Computed values

BaCaCdPAs (Cmc2₁, no. 36)
functional: PET-OMAD-S (machine-learned potential)
lowest optical phonon at the zone centre (negative if imaginary): 59.19 cm⁻¹

Co₄PdNi (P3m1, no. 156)
functional: PET-OMat-S (machine-learned potential)
lowest optical phonon at the zone centre (negative if imaginary): 64.25 cm⁻¹